Calculated properties

Within r2SCAN ΔSCF on r2SCAN+rVV10 geometries, a Zr atom (in C9H17N2Zr; bonded to 2 N and 5 C, and to 3 O of the surface) of the adsorbed product of the step O-H* + ZrCp(NMe2)3 → O-Zr(C5H5)(NMe2)2* + HNMe2 on OH-terminated m-ZrO₂(001) (7.5 bridging OH nm⁻²) (0.93 nm⁻² coverage) (remark: its lab check passed, but had no case like this; its calibration, in a metal, may not carry over; the product may have lower forms; less sure for a transition metal in a compound) is found to have a Zr 3d5/2 core ionization energy (relative to the vacuum level of the surface with no adsorbate, calibrated using one experimental peak) of 186.04 eV.